Cr2N [P-31m] | optB88-vdW | lattice constant a 4.775 Å | lattice constant c 4.459 Å; vs experimental value: a = 4.76, c = 4.438 Å (hexagonal)